{"formula": "Ni₃Si (nickel silicide)", "sg": "Pm3̄m", "case": "Iᵢ diffusion, resting state I_Si plus kicked-out Si, rate-limiting saddle of three-dimensional migration, CN = 8 Ni + 2 Si, off-lattice host Ni", "xc": "r2SCAN meta-GGA", "smallest ħω of the three localized I modes in a rigid host lattice [meV]": 21, "I vibrational energy ħω (middle of three modes, frozen host lattice) [meV]": 25, "energy of the highest of the three local vibrational modes of I in a frozen host lattice [meV]": 30}